Computed values

| formula | theory | remark | bond dissociation energy at 0 K [eV] |
|---|---|---|---|
| the gas-phase dissociation Mo(CO)(NH3) → Mo(CO) + NH3 | PBE0-D3(BJ)//ωB97X-D3(BJ) | not checked against measurements | 1.17 |